Calculated properties

Task: estimate the DFT-HSE06 result for SiPN$_3$ (P2$_1$).
Answer: calculated least direct gap 5.88 eV and calculated band gap with spin-orbit coupling 5.77 eV

Q: What does DFT-HSE06 give for KEuP4O12 (P21)?
A: The calculated least direct gap is 3.38 eV.

Q: What does DFT-HSE06 give for FeAg$_2$K$_3$F$_9$ (C2/m)?
A: The calculated least direct gap is 0.71 eV.

Task: estimate the DFT-HSE06 result for CsMnN$_3$O$_6$ (R3).
Answer: calculated least direct gap 4.13 eV

Q: What does r²SCAN+rVV10 give for PuCs$_4$O$_5$ (I4)?
A: The calculated least direct gap is 1.34 eV and the calculated band gap with spin-orbit coupling is 1.26 eV.

Task: estimate the DFT-HSE06 result for TiTa$_3$P$_6$O$_{24}$ (P1).
Answer: calculated least direct gap 2.08 eV and calculated band gap with spin-orbit coupling 1.99 eV

Q: What does DFT-HSE06 give for CaMn3O(PO4)3 (P21/m)?
A: The calculated least direct gap is 2.32 eV.

Q: What does DFT-HSE06 give for Sn$_3$SrCl$_8$ (Pm-3m)?
A: The calculated least direct gap is 3.94 eV, the calculated band gap with spin-orbit coupling is 3.42 eV and the calculated least direct gap with spin-orbit coupling is 3.90 eV.

Q: What does DFT-HSE06 give for Ni$_3$Mn$_2$CrP$_6$O$_{24}$ (P1)?
A: The calculated least direct gap is 0.57 eV.

Task: estimate the DFT-HSE06 result for BiPbCsI$_6$ (P312).
Answer: calculated least direct gap 3.27 eV, calculated band gap with spin-orbit coupling 2.14 eV and calculated least direct gap with spin-orbit coupling 2.24 eV

Q: What does DFT-HSE06 give for NiZnSiO$_4$ (Cmcm)?
A: The calculated least direct gap is 4.86 eV.

Q: What does DFT-HSE06 give for Nd$_3$Sb$_5$O$_{12}$ (I-43m) (remark: 4f levels left out)?
A: The calculated least direct gap is 4.28 eV, the calculated band gap with spin-orbit coupling is 4.26 eV and the calculated least direct gap with spin-orbit coupling is 4.26 eV.